Computed values

| formula | system | method | remark | mean carbon-tungsten bond length to the surface [angstrom] | mean Q_Bader of a molecule's largest adsorbed fragment [e] | Δμ per cell vs. the uninhibited surface (positive for positive end outward) [e Å] |
|---|---|---|---|---|---|---|
| clean W(110) | full inhibitor layer of iodoethane (bound by EtI → C2H4* + I* + ½ H2), 2.7 molecules per nm² in a 1.48 nm² surface cell | r²SCAN+rVV10 | the first product reacted further | 2.34 | -0.76 | 1.00 |